compound	space group	functional	remark	result
Co1 K1 O2	P4/nmm	r2SCAN+U	the magnetic order is undecided	magnetic moment 0.0 μ_B/atom
Al3 Bi2 C5 Na1 Zr4	P-6m2	r2SCAN meta-GGA	-	ρ 6.65 g/cm3; E_compound − E_competing phases 55 meV atom⁻¹; crystal binding energy relative to isolated atoms 5.75 eV/atom; D(EF) 0.31 per eV per atom
dolomite-type MgSn(BO3)2	-	HSE06 hybrid DFT	-	calculated minimum vertical gap between the valence and conduction bands 6.00 eV; calculated band gap including spin-orbit coupling 5.90 eV; ρ 4.51 g/cm3; E_compound − E_competing phases -6 meV atom⁻¹
Ag1 H2 Li1 O8 Si2 Zn2	P1	r2SCAN+D4	-	V/N 11 A^3/atom